DFT results

formula & system & method & Hirshfeld spin density on each bromine atom \\
\hline
gaseous RuClBr2 & name: dibromochlororuthenium & ωB97X-D3(BJ) & 0.22 \\